| Crystal | Case | Theory | Remark | Transition-state energy relative to the gas-phase reactant [eV] |
|---|---|---|---|---|
| dissociation of adsorbed (CH₃)₃CNH₂ into CH₃C(CH₂)(CH₃)NH₂* and H* on Ru(0001) bearing 1.3 1,5-cyclooctadiene per nm² | 1.59 nm² cell, cod: 1,5-cyclooctadiene | RPBE//rev-vdW-DF2 | any barrier to entering the layer is left out | 0.93 |